{"compound": "LaF3(0001)", "system": "ligand transfer F* + SiCl(CH3)3 → Cl* + SiF(CH3)3, which hands Cl to a top La atom (originally bonded to 9 F), 1.33 nm² slab cell", "method": "r2SCAN+rVV10", "net Bader charge on the reacting La atom at the saddle point [e]": 2.37, "net Bader charge on the reacting F atom at the saddle point [e]": -0.87, "net Bader charge on the reacting Si atom at the saddle point [e]": 2.96, "net Bader charge on the reacting Cl atom at the saddle point [e]": -0.73}
{"compound": "bare hexagonal La2O3(0001)", "system": "reaction Hf(NMe2)4 → Hf(NMe2)3* + NMe2* (dissociative adsorption), 1.20 nm² cell", "method": "r2SCAN+rVV10", "remark": "the saddle may be that of another motion", "q_Bader of the reacting La atom at the TS [e]": 2.07, "q_Bader of the reacting O atom at the TS [e]": -1.38, "q_Bader of the reacting Hf atom at the TS [e]": 2.42, "q_Bader of the reacting N atom at the TS [e]": -1.20}